First-principles data

With PBEsol, we obtain for Ta at the Σ3 (110) twist grain boundary in bcc Mo (one solute atom per 0.84 nm²) (remark: only its sign in r2SCAN was checked against measurements) a Rice-Wang change in the work of separation per solute atom (negative if embrittling) (solute at its most stable site on either fracture surface) of -0.08 eV.

With B2GP-PLYP-D3(BJ)//ωB97X-D3(BJ), we obtain for the gas-phase ion-pair formation e⁻ + CF3OCHF2 → CF3OCF2⁺ + H⁻ + e⁻ (parent molecule: difluoromethyl trifluoromethyl ether) (remark: not checked against measurements) a thermochemical threshold energy at 0 K of 11.99 eV.

Calculations on an O atom (bonded to 1 In, 2 Ga and 1 Zn at 1.88 to 2.41 Å) in amorphous In-Ga-Zn oxide (In:Ga:Zn = 1:4:1) (defect-free, quenched sample 1) with r2SCAN (remark: such values missed their lab check; a learned potential made the glass) yield a quadrupole coupling C_Q of ¹⁷O of -3.56 MHz and a field-gradient asymmetry η of 0.44.

Calculations on an isolated pair of neutral Li and Nb atoms (lowest electronic state found, head-on collision, by centre-of-mass energy) with scalar-relativistic LDA (remark: not checked against measurements) yield a distance of closest approach (at 1000 eV) of 0.3132 Å and a distance of closest approach (at 3000 eV) of 0.1802 Å.

Calculations on CH$_{3}$F(a) → CH$_{3}$(a) + F(a) on IrAl(110)-Al/Ir with harmonic transition-state theory on r²SCAN+rVV10//rev-vdW-DF2 (remark: the same calculation in rev-vdW-DF2 missed its lab check on barriers) yield a log10 of the forward rate constant in s⁻¹ (200 °C) of 3.8, a log10 of the forward rate constant in s⁻¹ (300 °C) of 5.5, a log10 of the forward rate constant in s⁻¹ (400 °C) of 6.6, a log10 of the backward rate constant in s⁻¹ (300 °C, per site at unit coverages) of -4.1 and a log10 of the reaction probability per collision from the gas (300 °C) of -6.5.

Calculations on gaseous Ti(OtBu)3 (name: tris(tert-butoxo)titanium) with binary-encounter-Bethe (BEB) theory on Hartree-Fock orbitals with an ωB97M-V threshold (remark: not checked against measurements; Hartree-Fock's electronic state may differ from DFT's) yield a total electron-impact ionization cross section at 50 eV of 35.3 Å², a total electron-impact ionization cross section at 70 eV of 38.3 Å², a total electron-impact ionization cross section at 100 eV of 38.0 Å², a total electron-impact ionization cross section at 200 eV of 30.9 Å², a total electron-impact ionization cross section at 500 eV of 18.5 Å² and a total electron-impact ionization cross section at 1000 eV of 11.3 Å².

Calculations on MeC(NMe)2* + H$_{2}$O* → MeC(NMe)(NHMe)* + OH* on Ru(0001) (HMe-amd: N,N'-dimethylacetamidine, Me-amd: N,N'-dimethylacetamidinate) with optB88-vdW//rev-vdW-DF2 (remark: not checked against measurements) yield a reaction energy (each species adsorbed separately) of -0.14 eV.

Calculations on ZrCp(NMe2)3 adsorbed on chlorinated monoclinic HfO2(-111), with 2.3 terminal Cl and 6.9 bridging Cl per nm² (adsorbed as the whole molecule, 0.76 per square nanometre) with RPBE-D3//r²SCAN+rVV10 (remark: not checked against measurements) yield an adsorption energy (negative if bound) of -0.73 eV.

With r²SCAN+rVV10//rev-vdW-DF2, we obtain for the elementary step CHOH* + * → COH* + H* on Rh(211) (remark: not checked against measurements; the slab's lower magnetic state isn't used) a reaction energy (each species adsorbed separately) of -0.51 eV.

With r²SCAN+rVV10, we obtain for the reaction O-H* + O-Hf(NEtMe)3* → (O)2Hf(NEtMe)2* + HNEtMe (later ligand exchange; following O-H* + Hf(NEtMe)4 → O-Hf(NEtMe)3* + HNEtMe; the grafted Hf is bonded to one O of the surface) on Si(100)-2×1 covered by OH and H (one each per dimer), same-side OH arrangement along the dimer row (periodic surface cell, 1.18 nm²) a H-N distance at the transition state (a bond that the reaction forms) of 1.64 Å, a Hf-O distance at the transition state (a bond that the reaction forms) of 2.41 Å, a O-H distance at the transition state (a bond that the reaction breaks) of 1.04 Å, a Hf-N distance at the transition state (a bond that the reaction breaks) of 2.13 Å and a lower bound on the transition state's imaginary frequency of 41 cm-1.

With LDA, we obtain for anatase TiO2 with 2 Gd for Ti and 1 O vacancy in 16 formula units (lowest arrangement found, stress-free, space group P1, the ideal anatase cell's axes a ≤ b) (remark: not checked against measurements; the anatase cell is probably only metastable; includes local shifts around the defects) a mean polar displacement of Ti along a of 0.004 Å, a mean polar displacement of Ti along b of 0.005 Å and a mean polar displacement of Ti along c of 0.034 Å.

Calculations on the reaction La-O + H2O → La-OH + H-O of one molecule with one La-O bond in amorphous-phase LaAlO$_{3}$ (at one 2.22 Å bond picked for a low transition state and for a low product, with the attacked La bonded to 6 O, and the leaving O to 3 La at angles of 118° and 127° to the bond, in the product) with r²SCAN+rVV10 (remark: a learned potential made the glass; other bonds change too; the molecule falls apart with no barrier; the attacked bond doesn't fully break) yield a distance from the attacked La to the leaving O of 2.44 Å, a distance from the attacked La to the molecule's O of 2.39 Å, a distance from the molecule's O to the transferred H of 2.86 Å and a distance from the leaving O to the transferred H of 0.99 Å.